Computed values

Formula, Space group, System, Functional, Remark, Surface energy [J/m²]
Ga2GeTe2, P3m1, (11-20) surface, r2SCAN+rVV10, -, 0.8
hexagonal GeI2, P63/m, "(10-10) surface, another cut", r2SCAN+rVV10, -, 0.1
cubic Zn26SnTe27, F-43m, (331) surface, r2SCAN+rVV10, may be polar, 0.5
triclinic MgUHf22O24N16, P1, (001) surface, r2SCAN, -, 1.3
1T-MoS2, -, (20-21) surface, r2SCAN+D4, perhaps lowered by a distortion, 0.3
Ac3AsSe3, R3c, (21-31) surface, r2SCAN, may be polar, 0.8
chalcopyrite AgGaSe2, -, (102) surface, r2SCAN+rVV10, -, 0.5
triclinic MgSiTe3, P-1, (101) surface, r2SCAN+rVV10, -, 0.2